According to r2SCAN meta-GGA, a Ga atom (bonded to 4 O; 2.54 Å from the defect) at an O vacancy holding one H (charge +1; as H on metal; the missing O was bonded to 1 In and 3 Zn; nearest metals Zn at 1.9 Å, Zn at 2.3 Å, In at 2.6 Å, Zn at 2.9 Å and Ga at 3.2 Å) in a-InGaZnO4 (cooling rate 270 K/ps) (remark: not checked against measurements; a learned potential made the glass; includes a lasting rearrangement of the glass; without the cell's charged background, about 0.2 eV higher per unit of positive charge; with the core hole its sign may differ) has an initial-state Ga 1s binding-energy shift (relative to its element's mean in the defect-free film) of -0.12 eV and an initial-state Ga 1s binding-energy shift (relative to the same atom without the defect) of -0.03 eV.
At the ωB97X-D3(BJ) level, gaseous Ru(CO)4(CNMe)⁺ (doublet, cation of: tetracarbonyl(methyl isocyanide)ruthenium) shows a shortest Ru-C distance (center to ligand) of 1.970 Å, a longest Ru-C distance (center to ligand) of 2.043 Å, a smallest C-Ru-C angle of 89 degrees and a largest C-Ru-C angle of 170 degrees.
According to optB88-vdW//rev-vdW-DF2, the surface step cyclo[CH(SiCl)CHCHCHCH]* → (Cp)* + SiCl* on the Ru/Si-terminated CsCl-type RuSi(110) surface (remark: not checked against measurements) has a reaction energy (each species adsorbed separately) of 0.47 eV.
At the r2SCAN meta-GGA level, C on As's site at the intrinsic stacking fault on (111) in InAs [F-43m] (charge -1) (remark: not checked against measurements) shows a segregation energy (on the site nearest the fault plane, negative if bound, from the side of the polar fault on which the guest's energy is lower) of 0.043 eV and a segregation energy (on the lowest site near the fault, negative if bound, from the side of the polar fault on which the guest's energy is lower) of 0.010 eV.
According to BEEF-vdW on rescaled rev-vdW-DF2 geometries, the W_Nb defect 1.2 Å beneath the Si-terminated (10-12) surface of NbSi2 (remark: the same calculation in rev-vdW-DF2 missed its lab check on pure metals) has a substitution energy (W taken from solid W, Nb returned to solid Nb) of 0.72 eV and a segregation energy (from the like site 4.1 Å deep, negative if this site is favored) of 0.01 eV.
According to rev-vdW-DF2, one tin atom incorporated on the aluminum sublattice in the outermost plane of the aluminum-terminated (110) face of Al3Ti (remark: this method missed its lab check on pure metals) has a substitution energy (Sn taken from solid α-Sn, Al returned to solid Al) of -0.40 eV and a segregation energy (from the like site 5.4 Å deep, negative if this site is favored) of -0.77 eV.
At the r2SCAN molecular dynamics level, a PKA on the N sublattice of AlN [P6_3mc] (WZ, 4 bonds to Al, 192-atom cell, 0 K, knock-on ≈3° off [000-1], 3° from head-on with a bonded atom, impact parameter b = 0.1 Å to Al 1.9 Å ahead) (remark: not checked against measurements) shows a threshold displacement energy (for any lasting damage) of 112.0 eV and a threshold displacement energy (for a Frenkel pair, not necessarily of the struck atom) of 112.0 eV.
According to r2SCAN+rVV10, perovskite-type SrTiO3 with 2 Al on the Ti sublattice and 1 vacancy on the O sublattice per 8 formula units (lowest arrangement found, stress-free, space group Amm2, pseudocubic axes a ≤ b ≤ c) (remark: not checked against measurements; its symmetry isn't settled) has a lattice constant a of 3.855 Å, a lattice constant b of 3.855 Å, a lattice constant c of 3.897 Å, a volume per formula unit of 57.90 Å³ and a mean bond angle at the anions that join octahedra of 175.1 degrees.
At the rev-vdW-DF2 level, SiH* on Ir(211) shows a net Bader charge on the adsorbate of 0.89 e, a work function change on adsorption (one adsorbate per 1.09 nm²) of -0.08 eV and a highest harmonic wavenumber of the adsorbate of 2117 cm-1.
At the scalar-relativistic Hartree-Fock level, an isolated pair of neutral K atoms (lowest electronic state found, relative to the separate atoms) (remark: not checked against measurements) shows an interaction energy (0.5 Å apart) of 849.6 eV, an interaction energy (0.6 Å apart) of 523.9 eV, an interaction energy (0.7 Å apart) of 346.4 eV, an interaction energy (0.8 Å apart) of 225.1 eV, an interaction energy (0.9 Å apart) of 148.4 eV and an interaction energy (1 Å apart) of 102.1 eV.
According to ωB97X-D3(BJ), gaseous Pd(CO)3⁺ (doublet, cation of: tricarbonylpalladium) has a Hirshfeld charge on the Pd atom of 0.60 e, a least positive Hirshfeld charge on one carbonyl ligand of 0.13 e, a most positive Hirshfeld charge on one carbonyl ligand of 0.14 e, a Hirshfeld spin population on the Pd atom of 0.77, a lowest Hirshfeld spin population on one carbonyl ligand of 0.07 and a highest Hirshfeld spin population on one carbonyl ligand of 0.08.
According to rev-vdW-DF2//r2SCAN+rVV10, the etch step (*O)2Si(CH3)2 + HCl(g) → (*O)SiCl(CH3)2 + *OH (HCl breaking the Si-O back bond) on amorphous SiO2 with 4.1 Si-CH3 per nm² (at the Si that starts bonded to O at 1.64, O at 1.65, C at 1.84 and C at 1.85 Å, whose 1.65 Å bond breaks, 1.45 nm² cell) (remark: r2SCAN+rVV10 missed its lab check on barriers; may include the release of crowding strain; one patch of a glass that a learned potential made; one site of one small amorphous model) has an activation barrier (from the adsorbed state) of 1.28 eV, a transition-state energy (relative to the separated reactants) of 0.97 eV and a reverse barrier of 0.62 eV.
At the PW6B95-D3(BJ)//ωB97X-D3(BJ) level, the addition reaction MoO2F2 + SiH2Cl2 → MoO(SiH2ClO)ClF2 in the gas phase (remark: not checked against measurements) shows an activation enthalpy at 298 K (from separated reactants, singlet path) of 47.9 kJ/mol.
At the PBEsol on HSE06 geometries level, an oxygen self-interstitial (O_i) in beta-Ga2O3 (charge -1, spin 1/2, about Ci symmetry, nucleus: Ga with 6 O at 1.93 to 2.15 Å, 2.53 Å from the atom with the most spin, mean of 2 alike) (remark: this charge is never the stable one; the isotropic part lacks core polarization) shows an isotropic ⁶⁹Ga hyperfine coupling a of -24.0 MHz and an axial ⁶⁹Ga hyperfine coupling b (A∥ = a + 2b) of -0.46 MHz.
According to PBEsol ΔSCF on r2SCAN geometries, an Al atom (bonded to 3 O at 1.80 to 1.91 Å, 1 W at 2.65 Å and 1 Al at 2.81 Å; 2.4 Å into the amorphous Al2O3 from the electrode's outer plane) in a stack of amorphous Al2O3 film between (110)-oriented tungsten electrodes (remark: atoms' shifts narrowly missed their lab check; one small model of the interface; the stack has a lower, rebuilt form; the oxide's binding energies are probably too high) has a core-level Al 2p binding energy (from the Fermi level, calibrated to one measured line) of 73.71 eV.
At the r2SCAN+rVV10 level, the 180° polarization domain wall on (21-30) in wurtzite-structure GaP (IDB* wall with one kink per 2.5 unit cells, moving by kink propagation) (remark: this method missed its lab check) shows an expansion across the wall of 9 pm.